[r2SCAN+U] La4Co3MnO12 in P-1: field gradient Vzz (Mn) = 0.56 ×10²¹ V/m², field gradient's asymmetry (Mn) = 0.29, quadrupole coupling size (Mn) = 4.49 MHz, highest NQR line (Mn) = 1.33 MHz